First-principles data

[HISS] TiCu2Zn (F-43m, No. 216): volume = 13.2 Å³ per atom